First-principles data

- low quartz (silica), F–H complex (Fᵢ–Hᵢ), N↑ − N↓ equivalent to 1 μB at q = +1 and 0 μB at q = 0, higher-lying local minimum at q = +1: HSE (remark: one charge would lose its carrier to a band; such energies were too low in their lab check) vertical emission energy if radiative (electron capture at charge +1) 6.68 eV, vertical photoionization energy (hole release from charge +1) 1.14 eV
- hydrogenated amorphous silicon nitride (SiN:H) with 20% H (modelled as Si44N62H26), reaction Si-H + HBr → Si-Br + H2 of one molecule with one Si-H bond, at one 1.48 Å bond picked as typical, with the attacked Si bonded to 2 H and 2 N, and the leaving H to 1 Si: rev-vdW-DF2 on r2SCAN+rVV10 geometries (remark: not checked against measurements; the glass is a bond-switching model) energy of the molecule beside the bond before it reacts (relative to the free gas and the empty glass) 1.70 eV
- the reaction SiH3N(CH3)2* → SiH2N(CH3)2* + H* on Mo(110): rev-vdW-DF2 (remark: not checked against measurements) reaction energy (each species adsorbed separately) -0.31 eV
- Si(100)-(2×1):H with one H bonded to each Si of every dimer, band of the rock of CH3 bonded to N (the highest in wavenumber of 3 such; 2 modes per cell) at the reacting site after the step Si-H* + HfCp(NMe2)3 → Si-Hf(C5H5)(NMe2)2* + HNMe2, cell area 1.2 nm²: rev-vdW-DF2 (remark: the product may have lower forms) harmonic wavenumber (intensity-weighted mean) 1239 cm-1